{"formula": "Sr2CoH5", "sg": "I4mm", "xc": "mBJ", "hole effective mass (harmonic mean over directions) [m_0]": 1.799}
{"formula": "ZrS2O6", "sg": "P-3m1", "xc": "r2SCAN+D3(BJ)", "hole effective mass (harmonic mean over directions) [m_0]": 1.724}
{"formula": "Sc2Al3BN6", "sg": "R3", "case": "+1% (0001) biaxial strain", "xc": "PBEsol", "hole effective mass (harmonic mean over directions) [m_0]": 3.073, "E(ε) − E(0) [meV per atom]": 1.805, "mean in-plane normal stress in the tension-positive convention [GPa]": 2.798}
{"formula": "Na2Li4Ac2BiSb3", "sg": "Cm", "xc": "PBEsol", "hole effective mass (harmonic mean over directions) [m_0]": 0.240}